DFT results

formula, space group, functional, result
NaSbS₂O₈, "C2/m, #12", r2SCAN, hole effective mass along b 1.0 m0; m_h* (∥ a) 4.1 m0
CaZrSi₆O₁₅·2H₂O, "C2/m, #12", r2SCAN, electron effective mass along b 1.7 m0; effective mass of electrons at an angle of 2° to the crystallographic c axis 4.0 m0; m_e* (2° from a*) 7.2 m0
fergusonite holmium tantalate, "C2/c, #15", r2SCAN, nearest-neighbour Ta–O distance 1.86 Å; nearest-neighbour Ho–O distance 2.28 Å
La₃B₂N₄, "Immm, #71", r2SCAN, elastic modulus c44 86.9 GPa; elastic modulus c55 60.3 GPa; elastic modulus c66 60.5 GPa
BaB₂Se₄, "I4/m, #87", r2SCAN shifted to the HSE06 gap, index of refraction at 589 nm for light polarized perpendicular to the c-axis 2.40; index of refraction along c at a wavelength of 589 nm 2.59
LaAu2Sb, Pmmn, r2SCAN, small-sphere absorption in water over the 400–700 nm range 17 μm²/μm³; small-sphere absorption in water over the 700–1350 nm range 5.1 μm²/μm³
HfV2Se6, C2/m, r2SCAN+rVV10, (ρλ)_max (worst transport axis) 862 ×10⁻¹⁶ Ω m²; current spin polarization -32 %
bismuth oxyselenide, "I4/mmm, #139", r2SCAN shifted to the HSE06 gap + SOC, calculated offset of the absorption onset above the band gap 0.81 eV; photon energy at which the direct absorption coefficient reaches 10 μm⁻¹ 1.94 eV; coefficient of direct absorption for 589 nm light 16 per μm; limiting efficiency of a 0.5-micrometre-thick solar cell based on the direct absorption spectrum 11.7 %
Rb4Y3UTe8, R-3m, r2SCAN+rVV10, VBM offset between the two spin channels 1.28 eV; opposite-spin conduction band edge above the CBM 0.10 eV
AgTe₂, "Pnnm, #58", HSE06, calculated band gap 0.0 eV
InTi₂N MAX phase, -, r2SCAN, small-sphere absorption in water over the 400–700 nm range 15 μm²/μm³; small-sphere absorption in water over the 700–1350 nm range 4.8 μm²/μm³
NiTa₂Ge, "P2₁/m, #11", r2SCAN, interband ε_2 at 0.5 eV 56; interband ε_2 at 0.75 eV 36; interband ε_2 at 1 eV 29; interband ε_2 at 1.25 eV 26; interband ε_2 at 1.5 eV 23; interband ε_2 at 2 eV 18
selenium monosulfide, "P1, #1", r2SCAN+rVV10, ratio of bulk to shear moduli (K/G) 1.96; longitudinal wave velocity 2.95 km/s; transverse speed of sound 1.62 km/s; average sound speed v_avg 1.81 km/s; T_D 183 K; minimum lattice thermal conductivity 0.40 W m-1 K-1
BaTlNaO₃, "C2/c, #15", HSE06, calculated band gap 2.4 eV
Ce₂Ba₃O₅Cl₂, "I4/mmm, #139", r2SCAN+U shifted to the HSE06 gap, index of refraction at 589 nm for light polarized perpendicular to the c-axis 2.01; index of refraction along c at a wavelength of 589 nm 1.97
Fe5Ge, Cmmm, r2SCAN, magnetization 2.10 T; spin polarization at E_F -42 %
indium bismuthide, "Immm, #71", r2SCAN+rVV10, plasma frequency ω_p 7.80 eV; Fermi velocity v_F (rms) 12.9 ×10⁵ m/s; ρ_0λ product 11.0 ×10⁻¹⁶ Ω m²; lowest Drude plasma frequency 7.47 eV; largest intraband plasma frequency 8.15 eV; resistivity–mean free path product along the best axis 10.3 ×10⁻¹⁶ Ω m²
Sc₃Y₁₃, "Amm2, #38", r2SCAN, (ρλ)_max (worst transport axis) 31.3 ×10⁻¹⁶ Ω m²; current spin polarization 23 %
Fr₃P₂, "C2/c, #15", r2SCAN+rVV10, net magnetization 0.2 μ_B/atom
Sn₂Ni₂Ca, "P4/nmm, #129", r2SCAN, density 6.66 g/cm3
SrZnCoF6, P-31c, r2SCAN+U, bulk modulus B_0 75 GPa
C14 Be₂Re, -, r2SCAN, plasma frequency ω_p 5.79 eV; Fermi velocity v_F (rms) 6.24 ×10⁵ m/s; ρ_0λ product 9.57 ×10⁻¹⁶ Ω m²; lowest Drude plasma frequency 5.33 eV; largest intraband plasma frequency 6.62 eV; resistivity–mean free path product along the best axis 7.44 ×10⁻¹⁶ Ω m²
Mo₃Ta₂Ti₃, "Immm, #71", r2SCAN, Re(ε) at 633 nm -2.0; absorptive part ε_2 of the complex permittivity for 633 nm light 24
NH₄InI₃, "Pmm2, #25", r2SCAN+rVV10, fraction of daylight transmitted by a 10-nm-thick film 88 %; spectral width of the indefinite-permittivity range 0.27 eV; average interband ε₂ between 800 and 2500 nm 0.00